With r²SCAN, we obtain for a neutral Va(Co) center (site 3 of 4) in TaNb₂MoCo₈ (No. 8) (36-atom supercell) a mean radial displacement of the defect's first coordination shell (positive outward) of -0.037 Å and a displacement d_max of the most displaced host atom of 0.085 Å.